With DFT (r2SCAN), we obtain for LiSn [Fd-3m] a formation energy per atom of -0.15 eV atom⁻¹. Experimentally, LiSn (ζ) has a formation enthalpy of -70.2 kJ/mol.
With r2SCAN+rVV10, we obtain for half-Heusler ScPdSb a formation energy per atom of -1.14 eV atom⁻¹.
Calculations on Cl3 Mg3 P1 [Pm-3m] with r2SCAN+rVV10 yield a formation energy per atom of -1.68 eV atom⁻¹.
With DFT (r2SCAN), we obtain for As1 Cl1 Hf1 O4 [P-1] a formation energy per atom of -2.26 eV atom⁻¹.